Calculated properties

[hybrid DFT (HSE06)] trirutile Al2TeO6: calculated minimum vertical gap between the valence and conduction bands = 4.41 eV, crystal density = 5.35 g cm⁻³, energy relative to the most stable decomposition products = -124 meV per atom
[DFT (r2SCAN)] Nb3Mo2Ru (111) [No. 123]: electron work function = 4.3 eV
[DFT (r2SCAN)] Ca12(SeO)(O2)5F12 [No. 1]: calculated band-gap energy = 3.4 eV
[r²SCAN+rVV10] Ca4Sn2O [No. 141]: atomic volume = 24 A^3/atom